Compound & Space group & System & Method & Remark & Result & expt. \\
\hline
PtPdRu$_2$Si$_4$ (platinum palladium ruthenium silicide) & Pm, monoclinic & point defect Zn$_\text{Ru}$ (site 2 of 2), 25% Zn & rev-vdW-DF2 & - & calculated E$_{LUMO}$ − E$_{HOMO}$ 0.000 eV & - \\
intermetallic RuNiAl$_2$ & P4/mmm, tetragonal & (1 1 0) slab, 6.3 Å film & PBE & - & work function Φ 4.77 eV & - \\
HfZrO4 & I41/a & neutral Zr vacancy, 24-atom cell, from the pure elements & PET-OMat-S (machine-learned potential) & - & defect formation enthalpy ΔH$_f$ 15.93 eV & - \\
ordered ZrSSe$_{0.5}$Te$_{0.5}$ & Pm, monoclinic & nanosheet, 3 layers & PBE+D3(BJ) & - & work function Φ 4.93 eV & - \\
Fe (iron) & Fm$\bar{3}$m, cubic & (0 0 1) slab, 20.5 Å film & PBEsol & doubtful & γ$_{surf}$ 3.80 J m⁻² & Fe (Im-3m): mean surface energy = 2.1 J/m² (generally measured just below the melting point) \\
TiGeO$_4$ & P$\bar{4}$2$_1$m, tetragonal & (0 0 1) slab, 5.9 Å film & PBEsol & - & E$_{vac}$ − E$_{VBM}$ 7.95 eV & - \\
InI (indium(I) iodide) & - & nanosheet & rSCAN & - & electron affinity 2.71 eV & - \\
CrB-type CaSi & Cmcm & (001) surface, 5.8 Å film & PBE+rVV10L & - & density of states within about 0.2 eV of the Fermi energy 1.088 states/eV per atom & - \\